First-principles data

According to DFT-PBE, GeN2OSi (#8) (+3% uniaxial strain along [010]) (remark: doubtful) has an E_strain of 7.661 meV atom⁻¹. According to PET-MAD-S 1.6 (machine-learned potential), zinc blende aluminum nitride (+2.25% biaxial strain in the (111) plane, other dimensions held) has an E_strain of 15.88 meV atom⁻¹ and a mean in-plane stress (negative in compression) of 10.40 GPa. At the rev-vdW-DF2 level, BrGePPb (#31) (+2% biaxial strain in the (010) plane, other dimensions held) shows an E_strain of 5.362 meV atom⁻¹ and a mean in-plane stress (negative in compression) of 1.578 GPa. According to PET-MAD-S 1.6 (machine-learned potential), MoO9W2 (#65) (+1.5% shear strain between [001] and [010]) has an E_strain of 0.641 meV atom⁻¹ and a shearing stress of 0.907 GPa. According to vdW-DF, wurtzite MgO (P63mc) (-3% biaxial strain in the (11-20) plane) has an E_strain of 9.958 meV atom⁻¹ and a mean in-plane stress (negative in compression) of -3.995 GPa. At the DFT (LDA) level, GeSi7 (#6) (+3% shear strain between [010] and [100]) shows an E_strain of 2.677 meV atom⁻¹ and a shearing stress of 1.418 GPa. At the RPBE level, MgZnO2 (P3m1) (+2.4% biaxial strain in the (0001) plane) shows an E_strain of 7.288 meV atom⁻¹ and a mean in-plane stress (negative in compression) of 3.367 GPa. According to optB86b-vdW, HfPtS4 (#10) (+2% biaxial strain in the (100) plane, other dimensions held) has an E_strain of 7.486 meV atom⁻¹ and a mean in-plane stress (negative in compression) of 2.990 GPa. According to r2SCAN+rVV10, trigonal GST-147 (+2.4% biaxial strain in the (0001) plane) has an E_strain of 8.527 meV atom⁻¹ and a mean in-plane stress (negative in compression) of 1.751 GPa. At the MACE-MPA-0 (machine-learned potential) level, trimanganese tetraoxide (Mn3O4) (#141) (-0.75% uniaxial strain along [001]) (remark: not the ground state) shows an E_strain of 0.151 meV atom⁻¹ and a longitudinal stress in uniaxial tension (+) or compression (−) of -0.536 GPa. According to DFT-PBE, calcium zirconium oxide (CaZrO3) (#156) (+1% biaxial strain in the (0001) plane) has an E_strain of 2.372 meV atom⁻¹ and a mean in-plane stress (negative in compression) of 2.885 GPa. At the BLYP+D3 level, zinc tin antimonide (ZnSnSb2) (#122) (+0.8% uniaxial strain along [001]) shows an E_strain of 0.294 meV atom⁻¹ and a longitudinal stress in uniaxial tension (+) or compression (−) of 0.359 GPa.